Simulation summary

r2SCAN0 run on orthorhombic BaCa₅ZrO₈ (space group Immm), on the lattice of BaSr5ZrO8 finished: calculated Eg^dir = 5.689 eV
PBEsol run on tetragonal CoNi₁₂Au₃ (space group P4/mmm) finished: bulk modulus B0 = 217 GPa
BEEF-vdW run on trigonal Fe₃Co₂ (space group P-3m1), -4.5% biaxial strain in the (0001) plane finished: N(E) within ~0.2 eV of EF = 0.611 states/eV per atom, electron spin polarization in an energy window around EF = -53.54 %, largest on-site spin moment = 2.710 μB
r2SCAN run on V4Cr (space group R-3m), -1% uniaxial strain along [0001] finished: N(E) within ~0.2 eV of EF = 1.350 states/eV per atom, energy difference ΔE with respect to the unstrained lattice = 0.508 meV/atom, σ_uniaxial (tensile > 0) = -1.251 GPa
revTPSS run on rhombohedral InScZnO₄ (space group R3m) finished: hole effective mass (harmonic mean over directions) = 1.983 m_0
r2SCAN+D3(BJ) run on TiS5 (space group Cmcm) finished: cell length a = 3.341 angstrom, lattice parameter b = 12.74 angstrom, c-axis length = 11.31 angstrom, density = 2.870 g cm⁻³, mean nearest-neighbor separation = 2.245 angstrom
HSE06 run on orthorhombic V₆Cr₅Al (space group Immm) finished: N(E) within ~0.4 eV of EF = 0.659 states/eV per atom
PBEsol run on trigonal B₂PAs (space group P3m1) finished: minimum optical phonon frequency ω_min at the Γ point (imaginary modes negative) = 169.3 cm-1, mean high-frequency relative permittivity = 9.497, n_avg (long-wavelength limit, mean over directions) = 3.082, optical anisotropy Δn (ne − no) = 0.111
SG4 run on orthorhombic YNiPb₂ (space group Cmcm) finished: mean atomic volume = 23.5 Å³ per atom
optB88-vdW run on rocksaline MgMoN₂, +3% biaxial strain in the (0001) plane (remark: doubtful: the gap is so narrow that the bands may be inverted) finished: hole effective mass (harmonic mean over directions) = 0.405 m_0
SCAN0 run on tetragonal Hg₂GeS₄ (space group I-42m) finished: threshold energy for strong absorption (10 per micrometer) = 3.612 eV, optical reflectivity at a wavelength of 589 nm = 18.73 %, real refractive index (589 nm) = 2.526, imaginary part of the refractive index at 589 nm = 0.000, real refractive index (193 nm) = 2.067, imaginary part of the refractive index at 193 nm = 1.205
HSE06 run on NiHgC6N6 (space group Fm-3m) finished: C44 = 4.44 GPa, Poisson's ratio from the Hill-averaged bulk and shear moduli = 0.432, isotropic aggregate VP = 5.027 km/s, polycrystalline shear wave velocity = 1.734 km/s, Debye temperature from elastic constants = 208.0 K